{"compound": "ZrGe2SiO8", "space_group": "Imm2, #44", "method": "AM05", "remark": "doubtful: it includes the strain energy of another functional's geometry", "relative energy vs. Cmm2 ordering [meV atom⁻¹]": -3.538}